DFT results

PET-OMat-S (machine-learned potential) run on Ba2SiSSe3 (P21/m), neutral Se vacancy (site 2 of 2), 28-atom cell, from the pure elements finished: formation energy = 2.2 eV
PET-OMAD-S (machine-learned potential) run on HfTi2N2 (#71) finished: lowest optical-branch frequency at the BZ center (negative for an imaginary mode) = 161.2 cm^-1
GGA-PBEsol run on CrIrCo2 (#63) finished: calculated energy gap = 0.0 eV
v2-sregTM run on Y2HfRh2 (#127), (100) surface, 10.4-Å-thick slab finished: density of states within about 0.2 eV of the Fermi energy = 1.002 states/eV per atom